First-principles data

Within PBEsol ΔSCF on r²SCAN+rVV10 geometries, an O atom (in C5H14OSbSiTe; bonded to C and Sb; accepting an H bond from O) of the adsorbed product of the step O-Sb(OEt)2* + Te(SiMe3)2 → O-Sb(OEt)(Te(SiMe3))* + SiMe3(OEt) (earlier: Sb(OEt)3 binds at O-H and loses OEt as EtOH) on α-cristobalite SiO2(101) with 4.9 Q³ silanols/nm² (surface concentration Γ = 0.61 nm⁻²) (remark: its lab check passed, but had no case like this; the product may have lower forms; less sure, as electrons probably drifted into a level that the hole pulls down) is found to have a binding energy Eb of the oxygen 1s level with respect to the vacuum level of the surface without adsorbates (calibrated to one measured line) of 537.29 eV and an O 1s core-level shift with respect to the substrate line of -0.65 eV.